DFT results

Compound; Symmetry; Case; Method; Density of states within about 0.4 eV of the Fermi level [states/eV per atom]; Spin polarisation near the Fermi level [%]; Net spin moment of the cell [μB]; Largest spin moment on one atom [μB]
Ni₁₂Sn₃Sb; P4/mmm, No. 123; manganese replacing nickel (site 2 of 5), 4.17% Mn; DFT (r2SCAN); 0.670; -4.93; 2.964; 3.418